First-principles data

According to r²SCAN, In4N2AsSb in P-4m2, tetragonal has an enthalpy of formation of 0.1 eV/atom.
According to PBEsol, MnFe5Pt2 intermetallic in Pmmm, orthorhombic has an enthalpy of formation of 0.0 eV/atom.
According to MACE-MPA-0 (machine-learned potential), La2CoRu2Ni intermetallic in C2/m, monoclinic has an enthalpy of formation of -0.2 eV/atom.
According to r²SCAN, vanadium platinum nitride (V3PtN) in Pm-3m, cubic has an enthalpy of formation of -0.9 eV/atom.